First-principles data

| Compound | System | Functional | Remark | PKA displacement magnitude Δr(t = 28.19 fs) [Å] | PKA displacement magnitude Δr(t = 41.06 fs) [Å] | PKA displacement magnitude Δr(t = 62.84 fs) [Å] | PKA displacement magnitude Δr(t = 93.63 fs) [Å] | PKA displacement magnitude Δr(t = 138.73 fs) [Å] | PKA displacement magnitude Δr(t = 209.39 fs) [Å] |
|---|---|---|---|---|---|---|---|---|---|
| ZnGaInO4 | recoil event initiated on the oxygen sublattice, layered, Ga/Zn-ordered structure, axes b < a < c, bonded to 3 In and 1 Zn, 182-atom cell at 0 K, kicked along [-0.12 -1 0.98], 48° from pointing at a bonded neighbour, on a line that passes 0.6 Å from the Ga atom 4.5 Å ahead, one trajectory after a recoil of 15.7 eV | r2SCAN molecular dynamics | may be off, as a trajectory didn't conserve energy well | 2.57 | 3.17 | 3.67 | 3.66 | 3.46 | 3.70 |